| formula | symmetry | method | longitudinal speed of sound in a polycrystal [km/s] | transverse speed of sound in a polycrystal [km/s] | elastic Debye temperature [K] |
|---|---|---|---|---|---|
| NaAuSe | No. 216 | PET-OMAD-S+D3(BJ) (machine-learned potential) | 3.246 | 1.592 | 194.6 |
| Nb4Co4Ga2BiSb | No. 82 | PBEsol | 5.636 | 3.086 | 403.5 |